{"compound": "reaction Ti(N(CH3)2)2Cl2(g) + 3 SiH2Cl2(g) → TiSi2(s) + 2 CH3NCH2(g) + SiCl2(g) + H2(g) + 6 HCl(g)", "method": "ωB97M(2) with measured sublimation enthalpies and rev-vdW-DF2's formation energy of the solid", "remark": "the same calculation in ωB97M-V missed its lab check", "reaction enthalpy at 298 K [eV]": 8.08}
{"compound": "the reaction 13/3 [Al(CH3)2Cl]2(g) + TiI4(g) → Al3Ti(s) + 13/3 Al(CH3)Cl2(g) + 4/3 AlI3(g) + 13 CH3(g)", "method": "ωB97M-V with measured sublimation enthalpies and rev-vdW-DF2's formation energy of the solid", "remark": "this method missed its lab check", "reaction enthalpy at 298 K [eV]": 27.34}
{"compound": "reaction TaCp(CO)4(g) + 2 SiH3N(CH3)2(g) → TaSi2(s) + 2 CH3NCH2(g) + 5/3 CH3CCH(g) + 4 CO(g) + 19/6 H2(g)", "method": "CCSD(T) with measured sublimation enthalpies and rev-vdW-DF2's formation energy of the solid", "reaction enthalpy at 298 K [eV]": 4.97}
{"compound": "reaction Co(Me-amd)2(g) + 2/3 Si3H8(g) → CoSi2(s) + 2 CH3NC(CH3)NCH2(g) + 11/3 H2(g)", "system": "Me-amd: N,N'-dimethylacetamidinate", "method": "ωB97M-V with measured sublimation enthalpies and rev-vdW-DF2's formation energy of the solid", "remark": "this method missed its lab check", "reaction enthalpy at 298 K [eV]": -0.42}